DFT results

clean RuAl(110), surface Ru atom (bonded to 6 Al and 4 Ru, and to F of the adsorbate; level with the adsorbate-free surface's top heavy atom) beside adsorbed atomic F, surface coverage 1.00 nm⁻² by r²SCAN ΔSCF on r²SCAN+rVV10 geometries (remark: its lab check passed, but had no case like this) => Ru 3d5/2 relative binding energy (substrate line set to zero) -0.15 eV, initial-state contribution to the Ru 3d5/2 core-level shift relative to the substrate peak 0.02 eV, Ru 3d5/2 XPS shift due to final-state effects, measured from the substrate's own peak -0.17 eV